Calculations on a (100) slab of tetragonal Ta<sub>4</sub>Ru (I4/m) (3.6 Å thick layer) with HSE12s yield a DOS within ~0.2 eV of E<sub>F</sub> of 0.703 states/eV per atom.
With HSE06, we obtain for the (11-20) surface of Zr3NbGa2C2 (P3m1) (8.1 Å film) a DOS within ~0.2 eV of E<sub>F</sub> of 0.438 states/eV per atom.
Calculations on an ultrathin sheet of tetragonal Hf<sub>2</sub>SiAsTe<sub>2</sub> (P-4m2) (2L) with MVS yield a DOS within ~0.2 eV of E<sub>F</sub> of 0.198 states/eV per atom.
With r²SCAN+SOC, we obtain for a (001) slab of tetragonal PdTeI (P4<sub>2</sub>/mmc) (8.4 Å thick layer) a DOS within ~0.2 eV of E<sub>F</sub> of 0.518 states/eV per atom.
With HSE06, we obtain for the (101) surface of Mg2Y3 (P4/mmm) (10.9 Å film) a DOS within ~0.2 eV of E<sub>F</sub> of 0.989 states/eV per atom.
With r2SCAN, we obtain for a (110) slab of tetragonal TiIrCoAl (P4mm) (4.3 Å thick layer) a DOS within ~0.2 eV of E<sub>F</sub> of 0.719 states/eV per atom.
With WC, we obtain for bct Sn (I4/mmm) a DOS within ~0.2 eV of E<sub>F</sub> of 0.520 states/eV per atom and an average electron speed at the Fermi level of 15.51 10⁵ m/s.
Calculations on tetragonal Ca<sub>3</sub>Pd<sub>2</sub>Au (P4/mmm) with r2SCAN (remark: doubtful) yield a DOS within ~0.2 eV of E<sub>F</sub> of 0.388 states/eV per atom.
Calculations on the (10-10) surface of Pt3Bi4Te2 (P31m) (6.1 Å film) with HSE06 yield a DOS within ~0.2 eV of E<sub>F</sub> of 0.414 states/eV per atom.
Calculations on the (110) surface of MgPd2Zn (P4/mmm) (8.3 Å film) with PBEsol (remark: doubtful) yield a DOS within ~0.2 eV of E<sub>F</sub> of 0.353 states/eV per atom.
Calculations on rhombohedral Bi<sub>3</sub>Se<sub>4</sub> (R-3m) with LDA yield a DOS within ~0.2 eV of E<sub>F</sub> of 0.425 states/eV per atom.
Calculations on HfTa2Te6 (C2/m) with optPBE-vdW yield a DOS within ~0.2 eV of E<sub>F</sub> of 0.603 states/eV per atom.
With optB88-vdW, we obtain for a (010) slab of orthorhombic Sc<sub>7</sub>Ge<sub>2</sub>Te<sub>2</sub> (Imm2) (13.7 Å thick layer) a DOS within ~0.2 eV of E<sub>F</sub> of 1.185 states/eV per atom.
With r²SCAN+rVV10, we obtain for orthorhombic Y<sub>3</sub>AlSe<sub>2</sub> (Immm) a DOS within ~0.2 eV of E<sub>F</sub> of 0.205 states/eV per atom.
Calculations on a (110) slab of tetragonal V<sub>8</sub>Co (I4/mmm) (6.2 Å thick layer) with r²SCAN+rVV10 yield a DOS within ~0.2 eV of E<sub>F</sub> of 1.316 states/eV per atom.
Calculations on a (001) slab of orthorhombic La<sub>5</sub>YIn<sub>6</sub> (Immm) (8.2 Å thick layer) with PBEsol yield a DOS within ~0.2 eV of E<sub>F</sub> of 1.192 states/eV per atom.
With HSE06, we obtain for the (110) surface of Ir8Cu (I4/mmm) (22.9 Å film) a DOS within ~0.2 eV of E<sub>F</sub> of 0.811 states/eV per atom.
With SG4, we obtain for the (101) surface of Nb5Se4 (I4/m) (12.9 Å film) a DOS within ~0.2 eV of E<sub>F</sub> of 0.623 states/eV per atom.
With r2SCAN, we obtain for a (10-10) slab of trigonal MnHfSb<sub>2</sub> (P-3m1) (13.7 Å thick layer) a DOS within ~0.2 eV of E<sub>F</sub> of 0.495 states/eV per atom, a spin polarization near the Fermi level of 11.41 % and a max. atomic spin moment m<sub>s</sub> of 3.885 Bohr magnetons.
With PBEsol, we obtain for a (100) film of CaRuCuSi2 (about 8 Å thick, with Sr for the outermost Ca) a DOS within ~0.2 eV of E<sub>F</sub> of 0.607 states/eV per atom.
Calculations on a (110) slab of tetragonal CaZr<sub>4</sub>Zn<sub>5</sub> (P4/mmm) (7.1 Å thick layer) with r²SCAN+SOC yield a DOS within ~0.2 eV of E<sub>F</sub> of 0.927 states/eV per atom.
With r2SCAN, we obtain for a thin film exposing the (001) face of Hf<sub>2</sub>O (ca. 8 Å thick, outermost hafnium exchanged for titanium) a DOS within ~0.2 eV of E<sub>F</sub> of 0.853 states/eV per atom.
With HSE06, we obtain for a thin film exposing the (101) face of CaCu<sub>4</sub>Zn<sub>2</sub> (~8 Å thick, indexed on the ordered crystal's axes) a DOS within ~0.2 eV of E<sub>F</sub> of 0.358 states/eV per atom.
With HSE06, we obtain for a (101) slab of tetragonal V<sub>4</sub>WIr<sub>5</sub> (P4/mmm) (10.8 Å thick layer) (remark: doubtful: the cells may differ in a second way, such as a distortion that only some of them made, so their differences needn't come from the stated change) a DOS within ~0.2 eV of E<sub>F</sub> of 0.563 states/eV per atom.